Calculated properties

| Crystal | Symmetry | System | Functional | Remark | Result |
|---|---|---|---|---|---|
| baddeleyite (zirconia) | - | Hf_Zr–Al_Zr pair, charge 0, spin 1/2, about C1 symmetry, nucleus: Zr with 7 O at 2.05 to 2.32 Å, 2.32 Å from the atom with the most spin | hybrid DFT (HSE06) | a lower, rearranged state exists; the isotropic part is numerically unsure by about 3 MHz; the isotropic part lacks core polarization | a_iso(⁹¹Zr) 8.53 MHz |
| bulk MnCl₂ crystal | R-3m | etch reaction MnCl2(s) + NMe3(g) → MnCl2(NMe3)(g) | RPBE//r2SCAN+rVV10 | only r2SCAN+rVV10 has a lab check's verdict | overall energy of reaction per atom etched 0.16 eV |
| HZO | #7 | La_Hf–Al_Hf pair, polar orthorhombic phase, Hf and Zr in alternate (001) planes, charge -1, spin 1/2, about C1 symmetry, nucleus: Zr with 7 O at 2.02 to 2.28 Å, 2.28 Å from the atom with the most spin | PBEsol on HSE06 geometries | this charge is never the stable one; the isotropic part lacks core polarization | ⁹¹Zr anisotropic hyperfine coupling constant b (A∥ = a + 2b) 0.30 MHz |
| non-crystalline In-Zn oxide of metal composition In:Zn = 1:3 | - | O atom (bonded to 4 Zn; 2.62 Å from the defect) at interstitial H (charge -1; as H on metal; nearest metals Zn at 1.6 Å, Zn at 1.7 Å, Zn at 2.0 Å, Zn at 2.6 Å and Zn at 3.4 Å) | DFT (r2SCAN) | not checked against measurements; a learned potential made the glass; usually not the lowest form at this charge; without the cell's charged background, about 0.2 eV higher per unit of positive charge; with the core hole its sign may differ | O 1s XPS binding energy shift (initial-state approximation) referenced to the mean of all O sites in the defect-free film -0.19 eV; initial-state chemical shift of the O 1s XPS binding energy from the same atom's defect-free value -0.07 eV |
| In diffusing along the (11-21)[1-100] STGB of hcp Ru | - | - | DFT (r2SCAN) | this method missed its lab check | migration barrier of the In_Ru–V_Ru complex in the [1-100] direction 1.90 eV; migration barrier of the In_Ru–V_Ru complex in the [11-2-6] direction 1.91 eV |
| amorphous oxide with a metal composition of In:Ga:Zn = 5:1:6 | - | O atom (bonded to 4 In at 2.16 to 2.24 Å), quenched structure 6, no defects | r2SCAN with semicore states | such values missed their lab check; a learned potential made the glass | oxygen-17 quadrupolar coupling C_Q -1.51 MHz |
| (0001) surface of AlN, hydrogen-terminated away from the reaction site | - | reaction AlCl3(g) + NH2* → NH(AlCl2)* + HCl(g) (exchange with a surface group; the two bonds swap partners) at a surface Al atom, three-quarters of the surface atoms H-terminated, an adjacent Al among them, A = 1.00 nm² per cell | HSE06-D3(BJ)//r2SCAN+rVV10 | not checked against measurements; a higher saddle may lie on the way; a lower path may exist; no saddle was found; the surface rearranged as it relaxed | activation barrier relative to the start of the reaction pathway 3.29 eV |
| beta-gallium oxide | - | Nb_Ga defect, charge +1, spin 1/2, on the Ga site with 6 O at a mean 2.00 Å, about Cs symmetry, nucleus: O with 2 Ga at 1.88 Å and 1 Nb at 1.97 Å, 1.97 Å from the atom with the most spin | r2SCAN on HSE06 geometries | in a test radical the isotropic part was over 25% off the all-electron value | a_iso(¹⁷O) 2.97 MHz; electron–nuclear dipolar coupling constant T for ¹⁷O (A∥ = A_iso + 2T) 1.12 MHz |
| gas-phase formation of Mo(OOH)I₃ and HI from MoI₄ and H₂O₂ by protonolysis | - | - | PW6B95-D3(BJ)//ωB97X-D3(BJ) | the same calculation in ωB97M-V missed its lab check on activation energies | enthalpy of activation at 298 K (triplet pathway, from separated reactants) 30.6 kJ mol⁻¹ |
| interstitial oxygen near the 4H-SiC(11-20)/SiO₂ interface | - | 1.4 Å into the 4H-SiC from interface 1, bonded to 2 Si at charge +2, bonded to 3 Si at charge -2, Fermi level at the VBM of 4H-SiC, against O2 molecules | HISS | one site in one model; includes a wider rearrangement of the stack; its rebonding leaves an atom further out short of a bond; the defect moves or rebonds away from this site; not checked against measurements | formation energy, charge state +2 -2.64 eV; formation energy, charge state +1 -2.55 eV |
| hexagonal lanthanum oxide | - | Y_La–Al_La pair, charge 0, C1 but nearly Cs symmetry, atom: the defect's Al, with 4 O as neighbours | DFT (r2SCAN) | - | Einstein frequency along the stiffest axis (all other atoms fixed) 523 1/cm; ν̃_E (intermediate-stiffness axis, all other atoms fixed) 489 1/cm; single-atom vibrational frequency in the softest direction with all other atoms frozen 455 1/cm |
| non-crystalline In-Ga oxide of metal composition In:Ga = 1:5 | - | O atom (bonded to 1 In and 2 Ga; to 3 Ga without the defect; 3.05 Å from the defect) at an O vacancy (charge +2; the missing O was bonded to 1 In and 2 Ga; nearest metals Ga at 2.1 Å, Ga at 2.4 Å, In at 2.5 Å, Ga at 3.6 Å and Ga at 3.6 Å) | LAK on r2SCAN geometries | such values missed their lab check; a learned potential made the glass; includes a lasting rearrangement of the glass; the sign means little, as η is near 1 | oxygen-17 quadrupolar coupling C_Q -5.11 MHz |
| anatase TiO2 | I41/amd | Mn on Ti's site, charge 0, spin 3/2, about D2d symmetry | r2SCAN on HSE06 geometries | - | sum of Mn atomic spin populations 2.78 electrons; sum of O atomic spin populations 0.14 electrons; sum of Ti atomic spin populations 0.07 electrons |
| amorphous oxide with a metal composition of In:Ga:Zn = 2:1:1 | - | nearest metal to an H on metal at an O vacancy holding one H (charge +1) | DFT (r2SCAN) | such values missed their lab check; a learned potential made the glass; some sites include a lasting rearrangement of the glass | ⁶⁷Zn nuclear quadrupole coupling constant C_Q (mean absolute value, 7 sites with Zn in that position) 21.2 MHz; ⁶⁷Zn C_Q magnitude (min of 7 Zn sites) 15.4 MHz; greatest magnitude of C_Q = e²qQ/h for ⁶⁷Zn among 7 sites where the species is Zn 32.1 MHz; 1σ variation over 7 Zn sites in the unsigned ⁶⁷Zn NMR quadrupolar coupling C_Q 5.3 MHz; average of abs(C_Q) for zinc-67 over the 4 sites where it is bound to 3 O and 1 H 18.1 MHz; average of abs(C_Q) for zinc-67 over the 3 sites where it is bound to 4 O and 1 H 25.4 MHz |
| non-crystalline In-Ga oxide of metal composition In:Ga = 1:1 | - | O atom (of a hydroxyl; neighbours Ga at 1.91 Å (which has 5 O), Ga at 1.99 Å (5 O); H at 0.989 Å; 0.99 Å from the defect) at interstitial H (charge -1; as a hydroxyl; nearest metals In at 2.4 Å, Ga at 2.4 Å, Ga at 2.5 Å, Ga at 2.8 Å and Ga at 3.1 Å) | r2SCAN ΔSCF | a learned potential made the glass; it may ionize in a larger cell; metals trap two of the electrons, and in HSE06 such forms are almost never as stable as charge +1; without the cell's charged background, about 0.2 eV higher per unit of positive charge | ΔBE(O 1s) relative to the O mean in the defect-free film 1.16 eV |
| BiSbTe3 | P2/m | substitutional aluminum on the bismuth site, an ordered alloy | DD-RSH-CAM | - | d_NN(Al–Te) at q = 0 2.79 Å; displacement of Al from the lattice site in charge state 0 0.21 Å |